Within transition-state theory with Eckart tunneling on ωB97M-V//ωB97X-D3(BJ), the gas-phase reaction (cod)Ir(acac) + SiHCl3 → (cod)Ir(SiCl3) + acacH (Hacac: acetylacetone (enol), acac: acetylacetonate, cod: 1,5-cyclooctadiene) (remark: not checked against measurements) is found to have a log10 of the bimolecular rate constant in cm³/(molecule·s) at 100 °C (high-pressure limit) of -21.2, a log10 of the bimolecular rate constant in cm³/(molecule·s) at 200 °C (high-pressure limit) of -19.2, a log10 of the bimolecular rate constant in cm³/(molecule·s) at 300 °C (high-pressure limit) of -18.5 and a log10 of the bimolecular rate constant in cm³/(molecule·s) at 400 °C (high-pressure limit) of -18.0.
Si2H6* dissociation to SiH3SiH2* and H* on the Ni/Si-terminated NiSi(111) surface at a preadsorbed CO coverage of 8.6 nm⁻² (1.16 nm² surface supercell) was studied in harmonic transition-state theory on RPBE//rev-vdW-DF2 (remark: the surface itself rearranges; the layer rearranges into a higher form than its reference, and a lower one may exist), where its log10 kb (s⁻¹ per site, unit coverages) at 300 °C equals 2.9 and its log10 of the reactive sticking probability at 300 °C, assuming no blocking by the layer equals -20.0.
An In atom (bonded to 4 O and 2 H; to 6 O without the defect; 1.91 Å from the defect) at an O vacancy holding two H (charge 0; as two H on metals; the missing O was bonded to 1 In and 2 Ga; nearest metals Ga at 2.0 Å, In at 2.1 Å, Ga at 2.5 Å, In at 3.0 Å and Ga at 3.4 Å) in amorphous In-Ga-Zn oxide (In:Ga:Zn = 2:3:1) was studied in DFT-r2SCAN (remark: such values missed their lab check, which had only other elements; a learned potential made the glass), where its C_Q(¹¹⁵In) equals 349 MHz and its asymmetry parameter η of the electric field gradient tensor equals 0.74.
Within LDA + Kubo-Greenwood on PBEsol geometries, randomly distributed W_Al substitutional defects in Al3Sc (scandium trialuminide) (Pm-3m, cubic) (mean over directions with stationary atoms, defect-to-lattice-site ratio 5.8:100, or 8% of the aluminum positions) is found to have a residual electrical resistivity of 125 micro-ohm cm and a ρ_res/c (c = defect concentration) of 22 μΩ cm per % of sites.